Simulation summary

According to r2SCAN+rVV10, polar orthorhombic (Pca21) HfO2 with Y on 6.25% of the cation sites and compensating vacancies on 1.56% of the O sites ((111) film at 0% biaxial strain, one quasi-random Hf30Y2O63 cell) has a volumetric mass density of 10.129 g cm⁻³ and an effective polar optical phonon frequency of 305 cm⁻¹.
At the PBEsol + Boltzmann transport with a constant relaxation time level, La3Ga [Pm-3m] (r2SCAN structure) (remark: the same calculation in r2SCAN missed its lab check on Hall coefficients for a constant mean free path; the lattice has imaginary phonons at 295 K in one or more functionals) shows an ordinary RH (295 K, B → 0) of -0.448 ×10⁻¹⁰ m³/C.
According to HSE06 on r2SCAN geometries, an O atom (bonded to 1 In and 2 Ga at 1.84 to 2.15 Å) in amorphous phase of In-Ga-Zn-O with 1:3:2 cation stoichiometry (pristine structure from quench run 3) (remark: such values missed their lab check; a learned potential made the glass) has a ¹⁷O C_Q of 5.35 MHz.
According to scalar-relativistic r2SCAN, an isolated pair of neutral Pd and Ag atoms (lowest electronic state found, relative to the separate atoms) (remark: not checked against measurements) has an E_int at R = 1.4 Å of 39.52 eV, an E_int at R = 1.5 Å of 25.03 eV, an E_int at R = 1.6 Å of 15.47 eV, an E_int at R = 1.8 Å of 5.163 eV, an E_int at R = 2 Å of 0.871 eV and an E_int at R = 2.2 Å of -0.845 eV.
At the r2SCAN-D4//ωB97X-D3(BJ) level, the gas-phase dissociation InH(OMe)2 → In(OMe)2 + H (remark: not checked against measurements) shows a D_0 of 2.67 eV.
According to HSE06, nitrogen substituting for silicon in zincblende SiGe [F-43m] (an ordered alloy, charge 0, spin 1/2, about Td symmetry, nucleus: Ge with 4 Si at 2.40 Å, 5.71 Å from the atom with the most spin, mean of 12 alike) (remark: the isotropic part lacks core polarization) has an isotropic component of the germanium-73 hyperfine tensor of -1.37 MHz and a b(⁷³Ge) (hyperfine tensor with A∥ = a + 2b) of -0.01 MHz.
According to transition-state theory on RPBE with r2SCAN+rVV10's prefactor, a single Cu adatom at a B step (with a triangular microfacet), with Mg in every second site of its edge, of Cu(111) (remark: the same calculation in r2SCAN+rVV10 missed its lab check on barriers; the adatom is metastable, as it's lower once it enters or rearranges the surface; the added element's arrangement is assumed; the prefactor is assumed, and may be tenfold off; only a scale, as the barrier is under 3 kT) has a push-out rate per path for descending the step at 250 °C of 1.4e+11 s⁻¹ and a push-out rate per path for descending the step at 400 °C of 2.6e+11 s⁻¹.
According to HSE06, hydrogen in an interstitial position in cubic boron nitride [F-43m] (charge 0, spin 1/2, about C3v symmetry, nucleus: B with 1 H at 1.31 Å and 3 N at 1.51 Å, with the most spin) has a nuclear quadrupole coupling constant of ¹¹B of -0.73 MHz, an EFG asymmetry parameter η of 0.00, a net spin within the atom's Voronoi cell of 0.388 electrons, a Ns↑ − Ns↓ in the atom's PAW sphere of 0.028 electrons and a net p-electron spin within the atom's projector augmented-wave sphere of 0.354 electrons.
At the HSE06-D3//r2SCAN+rVV10 level, NH2 adsorbed on the fluorinated m-HfO2(-111) surface with a surface F density of 18.3 nm⁻² (molecular adsorption, coverage 0.76 nm⁻²) (remark: not checked against measurements; the surface is metastable, as it has a lower form; a bond of the surface opens) shows a ΔE_ads (negative means binding) of -1.14 eV.
At the PBEsol on HSE06 geometries level, antisite zinc on the indium sublattice in monoclinic IGZO [P2/m] (Ga and Zn ordered in rows, charge +1, spin 1, on the In site with 6 O at a mean 2.19 Å, about Cs symmetry, nucleus: In with 6 O at 2.16 to 2.23 Å, 3.86 Å from the atom with the most spin, mean of 2 alike) (remark: the isotropic part lacks core polarization) shows a Fermi contact hyperfine parameter a of ¹¹⁵In of -17.1 MHz and an axial component of the ¹¹⁵In hyperfine tensor, (A∥ − a_iso)/2 of -0.17 MHz.
According to r2SCAN, O interstitial in amorphous Ga-Zn-O (Ga:Zn = 1:1) (at a site where it rests at charge 0 as a peroxide ion, with O bonded to Ga at 1.94 Å, Zn at 2.05 Å, Zn at 2.06 Å, and O bonded to Zn at 1.95 Å, Zn at 2.33 Å, Zn at 2.41 Å) (remark: a learned potential made the glass; not checked against measurements, and a related check on crystals missed; the RPA puts such levels lower in energy; one site in one model) has a transition level ε(0/-2) measured down from the CBM of 1.06 eV.
According to r2SCAN+rVV10, HNMe2 adsorbed on fluorinated rutile TiO2(110), with 5.2 terminal F and 5.2 bridging F per nm² (molecular adsorption, coverage 0.87 nm⁻²) (remark: the surface is metastable, as it has a lower form) has a Bader charge on the adsorbate (net, positive for electron loss) of 0.29 e and a vacuum level shift ΔE_vac due to adsorption of -1.21 eV.